DFT results

Crystal, Space group, System, Theory, Remark, Result
Sr2ZnGa3Al4, P-4m2, "neutral Sr vacancy, 40-atom cell", r2SCAN, -, electronic density of states near the Fermi level (within about 0.4 eV) 0.271 states/eV per atom
Hf3GeCN, P-3m1, "O substituting for N, 25% O", PBEsol, -, electronic density of states near the Fermi level (within about 0.4 eV) 0.318 states/eV per atom
Zr3TaC2N2, R-3m, -, PBEsol, -, electronic density of states near the Fermi level (within about 0.4 eV) 0.296 states/eV per atom
hexagonal Hf₆RuAl₂ intermetallic, "P6̄2m, No. 189", -, HSE06, -, electronic density of states near the Fermi level (within about 0.4 eV) 0.717 states/eV per atom
tetragonal strontium yttrium rhodium antimonide (Sr₂YRh₄Sb₃), "P4̄m2, No. 115", "neutral vacancy on the Sb sublattice (5-fold site), 30 atoms/cell", HSE06, -, electronic density of states near the Fermi level (within about 0.4 eV) 0.467 states/eV per atom
6H-BaFeO3, P63/mmc, "Ca substituting for Ba (site 2 of 2), 1 in 6", N12, -, electronic density of states near the Fermi level (within about 0.4 eV) 0.302 states/eV per atom; spin polarisation in the vicinity of the Fermi level -49.34 %; total spin magnetic moment of the cell 19.99 Bohr magnetons; largest on-site spin moment 3.433 Bohr magnetons
tetragonal YNb₂Pd₉ intermetallic, "P4/mmm, No. 123", "Ta substitutional on Nb, sublattice concentration 1/8", HSE06, -, electronic density of states near the Fermi level (within about 0.4 eV) 0.698 states/eV per atom
C15 TiCo2, Fd-3m, "Rh substituting for Ti, 1 in 8", HSEsol, "doubtful: the average over energy may be far from the value at the Fermi level itself, and can even change the other way", electronic density of states near the Fermi level (within about 0.4 eV) 0.755 states/eV per atom
tetragonal barium titanium ruthenium oxide (Ba₂TiRuO₆), "P4/mmm, No. 123", "neutral O self-interstitial, 30 atoms/cell", r2SCAN, -, electronic density of states near the Fermi level (within about 0.4 eV) 0.151 states/eV per atom; spin polarisation in the vicinity of the Fermi level -60.67 %; total spin magnetic moment of the cell 6.072 Bohr magnetons; largest on-site spin moment 1.275 Bohr magnetons
Ti4MoAl3, Cm, -, vdW-DF2, -, electronic density of states near the Fermi level (within about 0.4 eV) 0.884 states/eV per atom
monoclinic GeSi₃C₃Sn, "Pm, No. 6", "As substitutional on Sn, sublattice concentration 1/4", r²SCAN+SOC, -, electronic density of states near the Fermi level (within about 0.4 eV) 0.061 states/eV per atom
hexagonal scandium rhodium boride (ScRh₃B₄), "P6₃/m, No. 176", "Mg substitutional on Sc, sublattice concentration 1/4", HSE06, -, electronic density of states near the Fermi level (within about 0.4 eV) 0.154 states/eV per atom
B2 RhMn, -, "neutral vacancy on the Mn sublattice, 32 atoms/cell", BEEF-vdW, -, electronic density of states near the Fermi level (within about 0.4 eV) 0.874 states/eV per atom; spin polarisation in the vicinity of the Fermi level 66.08 %; total spin magnetic moment of the cell 59.26 Bohr magnetons; largest on-site spin moment 3.441 Bohr magnetons
triclinic Ge₂SbS₃, "P1̄, No. 2", -, mBEEF, -, electronic density of states near the Fermi level (within about 0.4 eV) 0.189 states/eV per atom
CoIrPt4Al8, C2/m, -, HISS, -, electronic density of states near the Fermi level (within about 0.4 eV) 0.121 states/eV per atom
monoclinic Ag₃Cu₂Al₅ intermetallic, "Cm, No. 8", "neutral vacancy on the Al sublattice (next to 4 Ag, 6 Al and 2 Cu), 30 atoms/cell", r2SCAN, -, electronic density of states near the Fermi level (within about 0.4 eV) 0.228 states/eV per atom